* isolated Cu atom adsorbed on Ru(0001) covered by two pseudomorphic Mo overlayers: transition-state theory on PBEsol (remark: not checked against measurements; the search for paths was incomplete; a lower route may have been missed; the adatom is partly embedded, or the surface buckles under it; probably depends on the cell's size; the added element's arrangement is assumed; the prefactor is assumed, and may be tenfold off) rate per path of hopping in the second easiest direction (25 °C) 29000 s⁻¹, rate per path of hopping in the second easiest direction (100 °C) 1.7e+06 s⁻¹, rate per path of hopping in the second easiest direction (250 °C) 1.9e+08 s⁻¹, rate per path of hopping in the second easiest direction (400 °C) 2.9e+09 s⁻¹